First-principles data

PBEsol run on ScAuSi (space group P-6m2), (11-20) surface, 4.2 Å film finished: E_vac − EF = 4.46 eV
PBEsol run on SrPtGa3 (space group I4mm), (100) surface, 10.9 Å film finished: E_vac − EF = 3.86 eV
HSE12s run on Ti6CSb2(111) surface (space group Fm-3m, No. 225), slab thickness = 19.1 Å finished: E_vac − EF = 4.09 eV
vdW-DF-C09 run on Al2FeMn, thin film exposing the (110) face, film thickness ~8 Å finished: E_vac − EF = 4.47 eV
r2SCAN run on Ti6Al2C, (111) film, about 14 Å thick (on the ordered crystal's own axes), with In for the outermost Al (remark: doubtful) finished: E_vac − EF = 4.30 eV
r2SCAN+D3(BJ) run on Ti2Hf3Se8Te2, Sb-on-Se substitution (Sb_{Se}) (site 1 of 8) in a sheet, substituted fraction x = 1/16 (remark: doubtful) finished: E_vac − EF = 5.41 eV
SG4 run on Al2Pd8Sb(100) surface (space group C2/m, No. 12), slab thickness = 13.2 Å finished: E_vac − EF = 4.45 eV
HSEsol run on LaAgCu (space group C2/m), (100) surface, 8.1 Å film finished: E_vac − EF = 2.64 eV
HSE06 run on InPt2Gd(10-10) surface (space group P6_3/mmc, No. 194), slab thickness = 3.9 Å (remark: doubtful) finished: E_vac − EF = 3.60 eV
PBEsol run on AlAu2(001) surface (space group Pnma, No. 62), slab thickness = 4.4 Å finished: E_vac − EF = 4.89 eV
LDA+U run on PuOI (space group P4/nmm, No. 129), 2D slab, 2 monolayers (remark: doubtful) finished: E_vac − EF = 5.35 eV
r2SCAN run on Ti2HfO(100) surface (space group Cmmm, No. 65), slab thickness = 6.9 Å finished: E_vac − EF = 4.02 eV
HISS run on Pt, thin film exposing the (111) face, approx. thickness 9 Å, Co instead of the outermost Pt (remark: doubtful: the cells may be in different spin or electronic states, so their differences needn't come from the stated change) finished: E_vac − EF = 4.53 eV
r2SCAN+SOC run on Al3Ag(110) surface (space group P4/nmm, No. 129), slab thickness = 4.1 Å finished: E_vac − EF = 4.48 eV
r2SCAN run on WTa2Ge6(001) surface (space group C222, No. 21), slab thickness = 20.1 Å finished: E_vac − EF = 4.31 eV
r2SCAN run on Sc4O(110) surface (space group Cmce, No. 64), slab thickness = 8.4 Å finished: E_vac − EF = 2.90 eV